Computed values

PBEsol on rescaled r2SCAN geometries gives the bound S–vacancy pair, with the vacancy on the Co site, in cubic CoAl in #221 (S coordination: 8 Al + 6 Co) (remark: not checked against measurements; run without spin, though r2SCAN would give the crystal moments; the small cell strains the interstitial, raising its energy) an interstitial S–vacancy binding energy without zero-point correction (positive = attractive) of 3.39 eV and an energy released when the vacancy captures an interstitial S atom (positive if exothermic, with r²SCAN zero-point correction) of 3.44 eV.
r2SCAN+rVV10 on rescaled r2SCAN geometries predicts that the bound S–vacancy pair, with the vacancy on the Si site, in orthorhombic TiSi2 in #70 (S coordination: 5 Ti + 7 Si) (remark: not checked against measurements) has an interstitial S–vacancy binding energy without zero-point correction (positive = attractive) of 5.09 eV and an energy released when the vacancy captures an interstitial S atom (positive if exothermic, with r²SCAN zero-point correction) of 5.09 eV.
r2SCAN meta-GGA gives the bound S–vacancy pair, with the vacancy on the Ru site, in cubic RuSi in #221 (S coordination: 6 Si + 2 Ru) (remark: not checked against measurements; the small cell strains the interstitial, raising its energy) an interstitial S–vacancy binding energy without zero-point correction (positive = attractive) of 3.53 eV and an E_bind(S_i–vacancy) incl. ZPE (attraction positive) of 3.55 eV.
RPBE on rescaled r2SCAN geometries gives S trapped at a vacancy in Pd in Fm-3m (S next to 8 Pd) (remark: not checked against measurements; run without spin, though r2SCAN would give the crystal moments) an interstitial S–vacancy binding energy without zero-point correction (positive = attractive) of 1.09 eV and an energy released when the vacancy captures an interstitial S atom (positive if exothermic, with r²SCAN zero-point correction) of 1.13 eV.
RPBE on rescaled r2SCAN geometries gives one sulfur atom captured by a single vacancy in cubic Mo in #229 (S in 13-fold Mo coordination) (remark: not checked against measurements) an interstitial S–vacancy binding energy without zero-point correction (positive = attractive) of 5.29 eV and an energy released when the vacancy captures an interstitial S atom (positive if exothermic, with r²SCAN zero-point correction) of 5.34 eV.
r2SCAN meta-GGA predicts that the bound S–vacancy pair, with the vacancy on the Sc site, in cubic Al3Sc in #221 (S coordination: 4 Al + 1 Sc) (remark: not checked against measurements) has an interstitial S–vacancy binding energy without zero-point correction (positive = attractive) of 1.79 eV and an E_bind(S_i–vacancy) incl. ZPE (attraction positive) of 1.78 eV.